First-principles data

tetragonal ordered Zn0.5Cd0.25Hg0.25Te (space group P-42m, no. 111)
functional: GGA-PBE
conduction-band effective mass: 0.03 m₀

rhombohedral ordered In0.5Ga0.5AlO3 (space group R3, no. 146)
functional: r²SCAN
conduction-band effective mass: 0.32 m₀

Pb4BeS4Se (space group Cm)
functional: GGA-PBE
conduction-band effective mass: 0.33 m₀

Ge2SSe (space group P21/m), +3% shear strain between [100] and [010]
functional: rev-vdW-DF2
remark: doubtful
conduction-band effective mass: 0.24 m₀

monoclinic Na3PS2Se2 (space group Cc, no. 9), Cc order
functional: GGA-PBEsol
remark: doubtful: the cells may differ in a second way, such as a distortion that only some of them made, so their differences needn't come from the stated change
conduction-band effective mass: 0.56 m₀

PbHf2SiO8 (space group P3m1)
functional: GGA-PBEsol
conduction-band effective mass: 0.55 m₀

orthorhombic InBiS2Te (space group Imm2, no. 44), at 4 GPa
functional: LDA
conduction-band effective mass: 0.28 m₀

Ba3In2O3S3 (space group Imm2)
functional: r²SCAN
conduction-band effective mass: 0.42 m₀

Ruddlesden-Popper ZrSr2O4, -0.8% uniaxial strain along [001]
functional: WC
remark: doubtful
conduction-band effective mass: 0.51 m₀

marcasite FeS2, +2% biaxial strain in the (001) plane
functional: r²SCAN
conduction-band effective mass: 1.54 m₀

rhombohedral ordered Ga1.5Al0.5O3 (space group R3, no. 146), +3% biaxial strain in the (0001) plane, other dimensions held
functional: GGA-PBE
conduction-band effective mass: 0.22 m₀

Cu2HgO4 (space group I41/amd)
functional: LDA
remark: doubtful: the gap is so narrow that the bands may be inverted
conduction-band effective mass: 4.21 m₀

tetragonal ReAuO4 (space group I41/a, no. 88)
functional: GGA-PBE
remark: doubtful
conduction-band effective mass: 0.91 m₀

K4Cl3Br (space group Pmmm), +1.2% biaxial strain in the (010) plane
functional: LAK
conduction-band effective mass: 0.38 m₀

As2Te3, atomically thin sheet, +1.2% biaxial strain in its plane
functional: WC
conduction-band effective mass: 0.10 m₀

cubic ordered Al0.25In0.75P (space group P-43m, no. 215), +1% uniaxial strain along [110]
functional: GGA-PBEsol
conduction-band effective mass: 0.10 m₀

monoclinic ordered Hf0.5Ti0.5O2 (space group Pc, no. 7)
functional: r²SCAN
conduction-band effective mass: 1.94 m₀

rhombohedral ordered In1.5Ga0.5S3 (space group R3, no. 146), +3% biaxial strain in the (0001) plane, other dimensions held
functional: r²SCAN
conduction-band effective mass: 0.07 m₀

In6Se5S, atomically thin sheet, +1% uniaxial strain along a shortest lattice vector
functional: GGA-PBEsol
conduction-band effective mass: 0.18 m₀

monoclinic Al6Sb5As (space group Pm, no. 6)
functional: LDA
conduction-band effective mass: 0.13 m₀

monoclinic AlGa5As6 (space group Cm, no. 8)
functional: r²SCAN
conduction-band effective mass: 0.08 m₀

rhombohedral AlInO3 (space group R-3c, no. 167)
functional: GGA-PBE
conduction-band effective mass: 0.27 m₀

rhombohedral In3YO6 (space group R3, no. 146)
functional: PBE+U
conduction-band effective mass: 0.26 m₀

cubic Sn2SrPbO6 (space group Fm-3m, no. 225)
functional: GGA-PBE
conduction-band effective mass: 0.21 m₀